First-principles data

KTlV2Br8 in R-3
functional: r²SCAN+U+rVV10 shifted to the HSE06 gap
lowest photon energy with direct absorption coefficient α_dir ≥ 1 μm⁻¹: 3.30 eV
theoretical E_onset − Eg: 0.00 eV
lowest photon energy with direct absorption coefficient α_dir ≥ 10 μm⁻¹: 3.36 eV
direct contribution to the absorption coefficient at 589 nm: 0.00 per μm
ideal PCE at 0.5 μm absorber thickness (direct transitions only): 1.6 %

Mg2ZnSnF8 in Cmmm
functional: r²SCAN shifted to the HSE06 gap
lowest photon energy with direct absorption coefficient α_dir ≥ 1 μm⁻¹: 5.06 eV
theoretical E_onset − Eg: 0.26 eV
lowest photon energy with direct absorption coefficient α_dir ≥ 10 μm⁻¹: 5.19 eV
direct contribution to the absorption coefficient at 589 nm: 0.00 per μm
ideal PCE at 0.5 μm absorber thickness (direct transitions only): 0.0 %

saltonseaite (MnNaK3Cl6)
functional: r²SCAN+U+rVV10 shifted to the HSE06 gap
lowest photon energy with direct absorption coefficient α_dir ≥ 1 μm⁻¹: 6.37 eV
theoretical E_onset − Eg: 0.87 eV
lowest photon energy with direct absorption coefficient α_dir ≥ 10 μm⁻¹: 6.80 eV
direct contribution to the absorption coefficient at 589 nm: 0.00 per μm
ideal PCE at 0.5 μm absorber thickness (direct transitions only): 0.0 %

CmAt3 in No. 148
functional: r²SCAN+rVV10 shifted to the HSE06 gap
lowest photon energy with direct absorption coefficient α_dir ≥ 1 μm⁻¹: 3.72 eV
theoretical E_onset − Eg: 0.46 eV
lowest photon energy with direct absorption coefficient α_dir ≥ 10 μm⁻¹: 3.89 eV
direct contribution to the absorption coefficient at 589 nm: 0.00 per μm
ideal PCE at 0.5 μm absorber thickness (direct transitions only): 0.5 %

C6PF15 in No. 148
functional: r²SCAN+rVV10 shifted to the HSE06 gap
lowest photon energy with direct absorption coefficient α_dir ≥ 1 μm⁻¹: 6.56 eV
theoretical E_onset − Eg: 0.27 eV
lowest photon energy with direct absorption coefficient α_dir ≥ 10 μm⁻¹: 6.59 eV
direct contribution to the absorption coefficient at 589 nm: 0.00 per μm
ideal PCE at 0.5 μm absorber thickness (direct transitions only): 0.0 %

cadmium zinc bromide Cd5ZnBr12 in No. 12
functional: r²SCAN+rVV10 shifted to the HSE06 gap
lowest photon energy with direct absorption coefficient α_dir ≥ 1 μm⁻¹: 4.30 eV
theoretical E_onset − Eg: 0.20 eV
lowest photon energy with direct absorption coefficient α_dir ≥ 10 μm⁻¹: 4.97 eV
direct contribution to the absorption coefficient at 589 nm: 0.00 per μm
ideal PCE at 0.5 μm absorber thickness (direct transitions only): 0.0 %

zinc manganese palladium oxide Zn2MnPd2O8 in No. 12
functional: r²SCAN shifted to the HSE06 gap
lowest photon energy with direct absorption coefficient α_dir ≥ 1 μm⁻¹: 2.81 eV
theoretical E_onset − Eg: 0.19 eV
lowest photon energy with direct absorption coefficient α_dir ≥ 10 μm⁻¹: 3.21 eV
direct contribution to the absorption coefficient at 589 nm: 0.00 per μm
ideal PCE at 0.5 μm absorber thickness (direct transitions only): 6.4 %

LuCm(PO4)2 in No. 119
functional: r²SCAN shifted to the HSE06 gap
lowest photon energy with direct absorption coefficient α_dir ≥ 1 μm⁻¹: 7.40 eV
theoretical E_onset − Eg: 0.37 eV
lowest photon energy with direct absorption coefficient α_dir ≥ 10 μm⁻¹: 7.56 eV
direct contribution to the absorption coefficient at 589 nm: 0.00 per μm
ideal PCE at 0.5 μm absorber thickness (direct transitions only): 0.0 %

Li2CsBrCl2 in No. 63
functional: r²SCAN+rVV10 shifted to the HSE06 gap
lowest photon energy with direct absorption coefficient α_dir ≥ 1 μm⁻¹: 6.55 eV
theoretical E_onset − Eg: 0.13 eV
lowest photon energy with direct absorption coefficient α_dir ≥ 10 μm⁻¹: 7.30 eV
direct contribution to the absorption coefficient at 589 nm: 0.00 per μm
ideal PCE at 0.5 μm absorber thickness (direct transitions only): 0.0 %

C14H4Cl2N2O6 in P21/c
functional: r²SCAN+rVV10 shifted to the HSE06 gap
lowest photon energy with direct absorption coefficient α_dir ≥ 1 μm⁻¹: 3.19 eV
theoretical E_onset − Eg: 0.03 eV
lowest photon energy with direct absorption coefficient α_dir ≥ 10 μm⁻¹: 3.30 eV
direct contribution to the absorption coefficient at 589 nm: 0.00 per μm
ideal PCE at 0.5 μm absorber thickness (direct transitions only): 2.7 %

bismuth trichloride in No. 62
functional: r²SCAN+rVV10 shifted to the HSE06 gap
lowest photon energy with direct absorption coefficient α_dir ≥ 1 μm⁻¹: 4.47 eV
theoretical E_onset − Eg: 0.18 eV
lowest photon energy with direct absorption coefficient α_dir ≥ 10 μm⁻¹: 4.60 eV
direct contribution to the absorption coefficient at 589 nm: 0.00 per μm
ideal PCE at 0.5 μm absorber thickness (direct transitions only): 0.0 %

AlLiSi2O6 in No. 15
functional: r²SCAN shifted to the HSE06 gap
lowest photon energy with direct absorption coefficient α_dir ≥ 1 μm⁻¹: 7.89 eV
theoretical E_onset − Eg: 0.35 eV
lowest photon energy with direct absorption coefficient α_dir ≥ 10 μm⁻¹: 8.85 eV
direct contribution to the absorption coefficient at 589 nm: 0.00 per μm
ideal PCE at 0.5 μm absorber thickness (direct transitions only): 0.0 %

cuspidine-type Ga2Pr4O9
functional: r²SCAN shifted to the HSE06 gap
remark: 4f levels left out
lowest photon energy with direct absorption coefficient α_dir ≥ 1 μm⁻¹: 5.22 eV
theoretical E_onset − Eg: 0.07 eV
lowest photon energy with direct absorption coefficient α_dir ≥ 10 μm⁻¹: 6.07 eV
direct contribution to the absorption coefficient at 589 nm: 0.00 per μm
ideal PCE at 0.5 μm absorber thickness (direct transitions only): 0.0 %

C28H18Br4CoF2N2O2 in No. 5
functional: r²SCAN+rVV10 shifted to the HSE06 gap
lowest photon energy with direct absorption coefficient α_dir ≥ 1 μm⁻¹: 3.13 eV
theoretical E_onset − Eg: 0.15 eV
lowest photon energy with direct absorption coefficient α_dir ≥ 10 μm⁻¹: 4.12 eV
direct contribution to the absorption coefficient at 589 nm: 0.00 per μm
ideal PCE at 0.5 μm absorber thickness (direct transitions only): 1.1 %

C10H14CoN8O2 in No. 2
functional: r²SCAN+rVV10 shifted to the HSE06 gap
lowest photon energy with direct absorption coefficient α_dir ≥ 1 μm⁻¹: 5.11 eV
theoretical E_onset − Eg: 0.75 eV
lowest photon energy with direct absorption coefficient α_dir ≥ 10 μm⁻¹: 5.80 eV
direct contribution to the absorption coefficient at 589 nm: 0.00 per μm
ideal PCE at 0.5 μm absorber thickness (direct transitions only): 0.0 %

HgRb2B9Se9 in No. 2
functional: r²SCAN shifted to the HSE06 gap
lowest photon energy with direct absorption coefficient α_dir ≥ 1 μm⁻¹: 3.11 eV
theoretical E_onset − Eg: 0.27 eV
lowest photon energy with direct absorption coefficient α_dir ≥ 10 μm⁻¹: 3.39 eV
direct contribution to the absorption coefficient at 589 nm: 0.00 per μm
ideal PCE at 0.5 μm absorber thickness (direct transitions only): 3.4 %